Computed values

At the r²SCAN+rVV10 level, a slab model of the orthorhombic Pca21 Hf$_{0.5}$Zr$_{0.5}$O$_2$ (010) surface (free-standing, 6 cation layers) (c is the polar axis, cation planes alternate between Hf and Zr, 1×2 surface unit cell, nothing adsorbed) (remark: not checked against measurements; it may have no barrier to the lower form; only metastable) shows a cation layer 1–2 spacing (numbering from the higher-E$_{vac}$ side) of 2.515 Å, a cation layer 2–3 spacing (numbering from the higher-E$_{vac}$ side) of 2.612 Å, a cation layer 3–4 spacing (numbering from the higher-E$_{vac}$ side) of 2.414 Å, a cation layer 4–5 spacing (numbering from the higher-E$_{vac}$ side) of 2.696 Å and a cation layer 5–6 spacing (numbering from the higher-E$_{vac}$ side) of 2.271 Å.